First-principles data

When the gas-phase dissociation Co(CO)2(NO)(NMe3) → Co(CO)(NO)(NMe3) + CO is calculated with B2GP-PLYP-D3(BJ)//ωB97X-D3(BJ) (remark: not checked against measurements), the bond dissociation energy (BDE) at 0 K is 1.85 eV.
We ran HISS on an O vacancy plus Cl close to the interface between amorphous SiO₂ and β-phase Ga₂O₃(2̄01) (1.0 Å into the β-Ga2O3 from interface 1) (remark: one site in one model; not checked against measurements) and found that its passivation reaction energy (negative if exothermic) exchanging atoms with Cl2 molecules (Fermi level at mid-gap of β-Ga2O3) is -2.45 eV and its passivation reaction energy (negative if exothermic) from HCl, releasing 1/2 H2 (Fermi level at mid-gap of β-Ga2O3) is -1.43 eV.
We ran harmonic transition-state theory on r²SCAN+rVV10//rev-vdW-DF2 on the reaction Ir(EtCp)(chd)* → Ir(EtCp)* + chd* on Ir(211) precovered with 5.5 H per nm² (1.82 nm² cell, chd: 1,3-cyclohexadiene) (remark: the same calculation in rev-vdW-DF2 missed its lab check on clean surfaces' barriers; DFT didn't follow the whole path; the saddle is mainly another motion than the bond's breaking; may be too fast, as any rise to the separated fragments isn't counted) and found that its log10(s_r) at 300 °C, with s_r the reactive sticking coefficient without blocking by the layer is 0.0.
When an excess Ge atom in non-crystalline Ni₅₅W₄₅ (relaxed from the largest voids, mean over sites) is calculated with RPBE on r²SCAN geometries (remark: not checked against measurements; a learned potential made the glass), the incorporation energy with respect to bulk Ge is -0.07 eV.
When the reaction Fe(py)* + 2 Cl* → Fe vacancy + FeCl2(py)(g) (py = pyridine) at a top Fe atom (originally bonded to 5 Cl) on FeCl₂(101̄4) facet (1.50 nm² cell) is calculated with rev-vdW-DF2//r²SCAN+rVV10 (remark: not checked against measurements; includes a rearrangement of the surface; its electronic state is in doubt; the vacancy's form may be peculiar to r2SCAN+rVV10), the energy to desorb the etch product is 1.28 eV.
We ran transition-state theory on r²SCAN+rVV10 on one Pt adatom on monolayer MoS₂ stretched biaxially by 3% (remark: this method missed its lab check on barriers) and found that its site-to-site jump frequency per path along the easiest direction at 25 °C is 10 s⁻¹, its site-to-site jump frequency per path along the easiest direction at 100 °C is 1900 s⁻¹, its site-to-site jump frequency per path along the easiest direction at 250 °C is 750000 s⁻¹ and its site-to-site jump frequency per path along the easiest direction at 400 °C is 2e+07 s⁻¹.
When one impact of a neutral 35 eV Ar atom on rearranged amorphous Si₃N₄ with F and NH (incident along the normal, on a line that passes 1.77 Å from H 0.7 Å above the top and 1.30 Å from N at the top, slab at 0 K, depths below the host's highest atom, negative above it) is calculated with r²SCAN molecular dynamics (remark: one trajectory, not a mean; a learned potential made the glass), the increase in potential energy at t = 246.6 fs is 14.53 eV and the increase in potential energy at t = 327.3 fs is 9.42 eV.
We ran r²SCAN ΔSCF on HSE06 geometries on an Al atom (bonded to 3 O at 1.79 to 1.89 Å and 1 Al at 2.73 Å; 1.5 Å from the defect's centre; 2.1 Å into the amorphous Al2O3 from the interface) at an O vacancy (charge 0; 2.6 Å into the amorphous Al2O3 from the interface) in a stack of amorphous Al₂O₃ film on amorphous SiO₂ (remark: atoms' shifts narrowly missed their lab check; one small model of the interface; the frozen core made Al's shifts 12% off in test molecules) and found that its core-level shift (CLS) of Al 2p from its mean binding energy inside the pristine (defect-free) amorphous Al₂O₃ is -0.97 eV.
We ran PBEsol on randomly placed Ge atoms on Ta sites in Ta [Im-3m] (12.0 per 100 lattice sites) and found that its minimum Ge–Ge nearest-neighbor distance is 2.74 angstrom, its shortest Ge–Ta distance is 2.64 angstrom and its minimum Ta–Ta nearest-neighbor distance is 2.69 angstrom.
We ran HSE06 on the V_O + 2F defect close to the HfO₂/Ge(001) interface (0.4 Å into the amorphous HfO2 from interface 1, the upper (001) face of Ge against HfO2) (remark: one site in one model; includes a wider rearrangement of the stack; not checked against measurements) and found that its ΔE_pass (molecular F₂ reference, E_F at Ge midgap, negative if exothermic) is -8.61 eV and its passivation reaction energy (negative if exothermic) from 2 HF, releasing H2 (Fermi level at mid-gap of Ge) is -2.80 eV.
We ran ωB97M-V/SMD//B3LYP-D4 on the aqueous etch step in which water, assisted by NH₃, cleaves the Si-Si bond of the Si cluster model Si(SiH₃)₂(OH)-SiH₃ (3 further explicit waters, etchant at 1 mol/L, direct path with no adduct) (remark: this method missed its lab check) and found that its Gibbs free energy of the reactant complex relative to the separated reactants at 25 °C is 20.5 kJ/mol, its ΔG‡ relative to separated reactants at 25 °C (TS1: Si–O forming, Si–Si breaking, H transfer) is 65.8 kJ/mol, its G_rel of the intermediate after bond scission and attachment of a new group to the center (25 °C, reference: separated reactants) is 42.2 kJ/mol, its Gibbs energy ΔG of transition state 2 (transfer of hydrogen) relative to the infinitely separated reactants at 25 °C is 43.7 kJ/mol and its ΔG_PC relative to isolated reactants (T = 25 °C) is -73.7 kJ/mol.
When the ligand transfer Cl* + Hdmae → dmae* + HCl (dmae = 2-dimethylaminoethoxide), which hands dmae to a top Cu atom (originally bonded to 3 Cl) on CuCl(110) facet (1.60 nm² cell) is calculated with r²SCAN+rVV10 (remark: this method missed its lab check on barriers; a bond has opened before the start, over an unknown barrier; a lower path may exist; other bonds change too; the product has a lower form; the saddle may be that of another motion; the whole slab distorted, so it may not be the real surface), the maximum energy climb along the path through desorption, from any state to a later one is 2.15 eV.
When an O atom (bonded to 3 Ga; 3.91 Å from the defect) at interstitial H (charge -1; as a hydroxyl; nearest metals Ga at 2.4 Å, Ga at 2.4 Å, Ga at 2.5 Å, Ga at 3.0 Å and Ga at 3.2 Å) in Ga₂O₃ in the amorphous state is calculated with HSE06 on r²SCAN geometries (remark: such values missed their lab check; a learned potential made the glass; metals trap two of the electrons), the electric quadrupole coupling constant C_Q of the O-17 nucleus is 5.44 MHz.
We ran r²SCAN on an O atom (bonded to 4 Zn; 3.03 Å from the defect) at interstitial H (charge -1; as H on metal; nearest metals Zn at 1.7 Å, Ga at 1.7 Å, Zn at 2.7 Å, Zn at 3.0 Å and Zn at 3.1 Å) in amorphous gallium zinc oxide with an atomic Ga:Zn ratio of 1:2 (remark: not checked against measurements; a learned potential made the glass; usually not the lowest form at this charge; without the cell's charged background, about 0.2 eV higher per unit of positive charge; with the core hole its sign may differ) and found that its O 1s binding energy shift in the initial-state approximation, relative to the O mean in the pristine film is -0.42 eV and its initial-state ΔBE(O 1s) vs. the same atom without the defect is 0.38 eV.
We ran LAK with a full core hole on r²SCAN geometries on an O atom (neighbours Ga at 1.91 Å (which has 5 O), Zn at 2.05 Å (5 O), In at 2.31 Å (6 O), In at 2.57 Å (6 O)) in amorphous indium gallium zinc oxide with an atomic ratio of In:Ga:Zn = 10:1:1 (defect-free, quenched sample 7, rearranged to a lower form, 1 eV broadening, energy scale calibrated to ZnO's measured peak) (remark: not checked against measurements; a learned potential made the glass) and found that its σ_peak (O K-edge absorption, 1st of 4 peaks) is 1.27 Mb, its O K-edge absorption cross section at the 2nd of 4 peaks is 0.78 Mb, its O K-edge absorption cross section at the 3rd of 4 peaks is 0.47 Mb and its oxygen K-edge X-ray absorption cross section at peak 4 of 4 is 0.40 Mb.
We ran r²SCAN on the (C_O + Ta_Hf) complex in monoclinic hafnium dioxide (in its lowest form at each charge) (remark: not checked against measurements) and found that its relaxation volume for q = -1, E_F at the VBM is 3.3 Å³, its defect relaxation volume in charge state -1 at E_F = E_CBM is 2.5 Å³, its strain derivative of the defect formation energy, dE_f/dε, for biaxial tension in the (001) plane, q = -1, E_F at the VBM is -20 meV/% and its formation energy change per unit tensile strain under [100] uniaxial stress, q = -1, E_F at the valence band maximum is -56 meV/%.
We ran harmonic transition-state theory on RPBE//rev-vdW-DF2 on the reaction Ta((CH3)3CN)(N(CH3)2)* → Ta(N(CH3)2)* + (CH3)3CN* on Al-terminated Al3Ta(110) precovered with 17.2 Al per nm² (1.4 nm² cell) (remark: the surface itself rearranges; the barrier may be too high, as the path starts above the reactants' lowest state; the saddle has no imaginary mode on a rigid slab; a lower path, on which other bonds change too, may exist) and found that its log₁₀ of the forward rate constant k_f (s⁻¹) at 200 °C is 4.6, its log₁₀ of the forward rate constant k_f (s⁻¹) at 300 °C is 6.0 and its log₁₀ of the forward rate constant k_f (s⁻¹) at 400 °C is 6.9.
When the gas-phase dissociative ionization e⁻ + CuCp(NH3) → CuCp + NH3⁺ + 2 e⁻ is calculated with CCSD(T)//ωB97X-D3(BJ) (remark: not checked against measurements), the 0 K thermochemical limit for the reaction is 11.73 eV.
We ran transition-state theory on r²SCAN+rVV10 on one H2 molecule on free-standing graphene with a four-atom hole (one C and its three neighbours) (remark: not checked against measurements; rough, by a factor of ten or more; no tunnelling) and found that its log10 of the permeation rate per pore in s⁻¹ from the gas at 1 bar and 25 °C is -13.9, its log10(prefactor/s⁻¹) for single-pore barrier crossing from the gas (p = 1 bar, T = 25 °C) is 3.9, its log10 of the permeation rate per pore in s⁻¹ from the gas at 1 bar and 400 °C is -2.5 and its log10(prefactor/s⁻¹) for single-pore barrier crossing from the gas (p = 1 bar, T = 400 °C) is 5.3.
When one oxygen atom introduced into the amorphous Ru₅₀Zr₅₀ structure (in one cell, at the most stable site, with nearby atoms Zr 2.08, Zr 2.08, Zr 2.15, Zr 2.40, Zr 2.47 Å away, without zero-point energy) is calculated with PBEsol on rescaled r²SCAN geometries (remark: not checked against measurements; a learned potential made the glass), the solution energy per atom at the energetically most favourable site, relative to spin-triplet O₂(g) is -4.64 eV.
We ran r²SCAN molecular dynamics on the recoil ejection of Cl from the surface of molybdenum (110) (clean starting surface, added chlorine coverage 1.2 nm⁻²) (kick along the outward normal to the Cl atom, which has 3 Cl-Mo bonds to the surface and is outermost, 0.84 nm² cell at 0 K, one trajectory after a recoil of 4.639 eV) and found that its increase in potential energy at t = 10.36 fs is 0.62 eV, its increase in potential energy at t = 22.64 fs is 1.66 eV, its increase in potential energy at t = 37.2 fs is 2.55 eV, its increase in potential energy at t = 51.69 fs is 3.11 eV, its increase in potential energy at t = 72.54 fs is 3.57 eV and its increase in potential energy at t = 97.24 fs is 3.82 eV.
When an Al vacancy near the interface of pseudomorphic Al0.25Ga0.75N on GaN(0001) (1.6 Å into the Al0.25Ga0.75N from interface 1, the Ga face, (0001), of GaN against Al0.25Ga0.75N, at a site bonded to 4 N) is calculated with HSE06 (remark: one site in one model; this method missed its lab check; includes rebonding), the vertical transition level relative to the valence band maximum of GaN, q = -2 → -3 is 2.90 eV, the reorganization energy in the final charge state, q = -2 → -3 is 0.78 eV, the vertical transition level relative to the valence band maximum of GaN, q = -3 → -2 is 1.53 eV, the reorganization energy in the final charge state, q = -3 → -2 is 0.59 eV and the ΔQ (-2/-3) is 2.8 amu^½ Å.
When a Zn atom (bonded to 4 O at 1.88 to 2.02 Å; 1.5 Å from the defect's centre; 2.3 Å into the amorphous In3GaZn2O8 from the interface) at an In vacancy with added H (charge -2; 2.3 Å into the amorphous In3GaZn2O8 from the interface) in a stack of amorphous Al₂O₃ film on amorphous In₃GaZn₂O₈ is calculated with r²SCAN ΔSCF on HSE06 geometries (remark: atoms' shifts narrowly missed their lab check; one small model of the interface; includes a wider rearrangement of the stack; atoms move off their sites), the Zn 2p core-level shift relative to the same atom in the defect-free structure is -0.59 eV.
We ran r²SCAN molecular dynamics on the recoil ejection of I from the surface of Si(100)-(2×1), with one H on each dimer atom, then modified (H replaced by I: 1.7 per nm²) (kick along the outward normal to the I atom, which has 1 I-Si bond to the surface and is outermost, 1.18 nm² cell at 0 K, one trajectory after a recoil of 4.348 eV) and found that its increase in potential energy at t = 20.59 fs is 0.56 eV, its increase in potential energy at t = 42.59 fs is 1.33 eV, its increase in potential energy at t = 71.19 fs is 2.28 eV, its increase in potential energy at t = 104.19 fs is 3.03 eV and its increase in potential energy at t = 150.39 fs is 3.30 eV.